First-principles data

According to DFT-r2SCAN, PbPdF<sub>6</sub> (No. 148) (+2% biaxial strain in the (0001) plane, other dimensions held) has a lowest ω<sub>opt</sub>(Γ) (< 0 if imaginary) of 88.92 cm^-1, an average ε<sub>∞</sub> of 3.485 and a n<sub>avg</sub> (long-wavelength limit, mean over directions) of 1.867.

According to DFT-PBEsol, VNb<sub>4</sub>CN<sub>4</sub> (No. 187) has a lowest ω<sub>opt</sub>(Γ) (< 0 if imaginary) of 107.8 cm^-1, a ρ<sub>ab</sub> (phonon-limited, 300 K) of 16.13 μΩ cm, a c-axis electron-phonon resistivity at room temperature of 68.71 μΩ cm, an e-ph coupling constant of 0.190 and an electronic mean free path ℓ at room temperature of 10.12 nm.

According to DFT-PBEsol, chalcopyrite-type CuPN<sub>2</sub> has a lowest ω<sub>opt</sub>(Γ) (< 0 if imaginary) of 120.8 cm^-1, a lattice thermal conductivity at room temperature, averaged over x, y and z of 14.00 W/m-K, a c-axis lattice thermal conductivity at room temperature of 17.23 W/m-K and a Tr(κ<sub>L</sub>)/3 at room temperature with zero isotopic mass variance of 14.06 W/m-K.

According to r2SCAN+D3(BJ), Cu2ZrCl6 (R-3) has a lowest ω<sub>opt</sub>(Γ) (< 0 if imaginary) of 51.30 cm^-1.

At the DFT-HSE06 level, Cu<sub>2</sub>LiNaBr<sub>4</sub> (No. 23) shows a lowest ω<sub>opt</sub>(Γ) (< 0 if imaginary) of 32.07 cm^-1.

According to vdW-DF2, AlCl3 (R-3) has a lowest ω<sub>opt</sub>(Γ) (< 0 if imaginary) of 111.0 cm^-1.

At the DFT-HSE06 level, ScPt2Pb (Fm-3m) (on the lattice of ScCo2Pb) shows a lowest ω<sub>opt</sub>(Γ) (< 0 if imaginary) of 62.77 cm^-1.

At the DFT-HSE06 level, MgSc3Ir2 (P4/mmm) shows a lowest ω<sub>opt</sub>(Γ) (< 0 if imaginary) of 70.42 cm^-1.

At the DFT-HSE06 level, CrYF<sub>6</sub> (No. 148) shows a lowest ω<sub>opt</sub>(Γ) (< 0 if imaginary) of 17.64 cm^-1.

At the rVV10 level, HfZrS<sub>3</sub>Te (No. 156) shows a lowest ω<sub>opt</sub>(Γ) (< 0 if imaginary) of 17.94 cm^-1.

According to PET-OMAD-S (machine-learned potential), CsHSe (No. 160) has a lowest ω<sub>opt</sub>(Γ) (< 0 if imaginary) of 59.93 cm^-1.

At the DFT-PBEsol level, Sc<sub>2</sub>GaInN<sub>4</sub> (No. 160) (on the lattice of InGaAl2N4) shows a lowest ω<sub>opt</sub>(Γ) (< 0 if imaginary) of 29.42 cm^-1, an average ε<sub>∞</sub> of 6.772, a n<sub>avg</sub> (long-wavelength limit, mean over directions) of 2.602 and a n<sub>e</sub> − n<sub>o</sub> of 0.006.

According to MACE-MPA-0 (machine-learned potential), Ag4CuAl5 (P-6m2) has a lowest ω<sub>opt</sub>(Γ) (< 0 if imaginary) of 28.87 cm^-1.

At the DFT-r2SCAN level, BaCa<sub>4</sub>Te<sub>5</sub> (No. 139) shows a lowest ω<sub>opt</sub>(Γ) (< 0 if imaginary) of 32.48 cm^-1, an average ε<sub>∞</sub> of 5.781 and a n<sub>avg</sub> (long-wavelength limit, mean over directions) of 2.404.

According to DFT-r2SCAN, Ni<sub>2</sub>Y<sub>3</sub>O<sub>6</sub> (No. 139) has a lowest ω<sub>opt</sub>(Γ) (< 0 if imaginary) of 44.57 cm^-1.

According to PET-OMat-S (machine-learned potential), SnTiTe (No. 129) has a lowest ω<sub>opt</sub>(Γ) (< 0 if imaginary) of 64.69 cm^-1.

According to DFT-r2SCAN, Cu<sub>3</sub>SrBaO<sub>5</sub> (No. 38) (-3% biaxial strain in the (001) plane) has a lowest ω<sub>opt</sub>(Γ) (< 0 if imaginary) of 48.43 cm^-1.

At the DFT-r2SCAN level, SnCu<sub>2</sub>GeTe<sub>4</sub> (No. 121) shows a lowest ω<sub>opt</sub>(Γ) (< 0 if imaginary) of 23.06 cm^-1.

According to DFT (LDA), AgInCl₃Br (P1) has a lowest ω<sub>opt</sub>(Γ) (< 0 if imaginary) of 29.17 cm^-1.

At the DFT-r2SCAN level, magnesium germanium diphosphide (No. 122) (+2% biaxial strain in the (100) plane, other dimensions held) shows a lowest ω<sub>opt</sub>(Γ) (< 0 if imaginary) of 119.1 cm^-1.

At the DFT-r2SCAN level, Al<sub>2</sub>GaAs<sub>3</sub> (No. 119) (-2.4% biaxial strain in the (110) plane) shows a lowest ω<sub>opt</sub>(Γ) (< 0 if imaginary) of 84.41 cm^-1, a lattice thermal conductivity at room temperature, averaged over x, y and z of 47.01 W/m-K, a κ<sub>lat</sub> ⊥ c at room temperature of 51.72 W/m-K and a Tr(κ<sub>L</sub>)/3 at room temperature with zero isotopic mass variance of 47.60 W/m-K.

At the DFT-PBEsol level, TiZrBa<sub>2</sub>O<sub>6</sub> (No. 225) (+0.75% uniaxial strain along [111]) shows a lowest ω<sub>opt</sub>(Γ) (< 0 if imaginary) of 107.3 cm^-1, an average ε<sub>∞</sub> of 5.674, a n<sub>avg</sub> (long-wavelength limit, mean over directions) of 2.382 and a n<sub>e</sub> − n<sub>o</sub> of 0.006.

At the DFT-r2SCAN level, Na3BiS4 (I-42m) shows a lowest ω<sub>opt</sub>(Γ) (< 0 if imaginary) of 63.24 cm^-1.

According to optB88-vdW, Ga<sub>2</sub>CuAuTe<sub>4</sub> (No. 121) (remark: doubtful: the pseudopotential, basis or grid may have caused an error) has a lowest ω<sub>opt</sub>(Γ) (< 0 if imaginary) of 33.98 cm^-1.

According to r2SCAN+D3(BJ), CH<sub>2</sub>N<sub>4</sub> (No. 1) (at 4 GPa) has a lowest ω<sub>opt</sub>(Γ) (< 0 if imaginary) of 144.5 cm^-1.

According to r2SCAN+rVV10, PtSnS<sub>2</sub>Te<sub>2</sub> (No. 156) (remark: doubtful: it relaxed to a cell whose proportions differ from the given one's by over 8%) has a lowest ω<sub>opt</sub>(Γ) (< 0 if imaginary) of 24.79 cm^-1.

According to HISS, Zn<sub>3</sub>Al (No. 221) (on the lattice of AlPd3) has a lowest ω<sub>opt</sub>(Γ) (< 0 if imaginary) of 128.1 cm^-1.

According to SevenNet-0 (machine-learned potential), Zr<sub>2</sub>CO (No. 166) has a lowest ω<sub>opt</sub>(Γ) (< 0 if imaginary) of 146.9 cm^-1.

At the HSE12s level, GaAg<sub>2</sub>Y<sub>3</sub> (No. 123) shows a lowest ω<sub>opt</sub>(Γ) (< 0 if imaginary) of 67.85 cm^-1.

According to DFT-HSE06, Ag<sub>2</sub>NaKC<sub>4</sub>N<sub>4</sub> (No. 10) (at 2 GPa) has a lowest ω<sub>opt</sub>(Γ) (< 0 if imaginary) of 30.93 cm^-1.

According to WC, Cd3ZnO4 (P-43m) (+0.5% biaxial strain in the (110) plane) has a lowest ω<sub>opt</sub>(Γ) (< 0 if imaginary) of 71.99 cm^-1.

According to r2SCAN+D3(BJ), Mo<sub>3</sub>SSe<sub>4</sub>Te (No. 8) (-3.6% biaxial strain in the (100) plane) has a lowest ω<sub>opt</sub>(Γ) (< 0 if imaginary) of 87.19 cm^-1.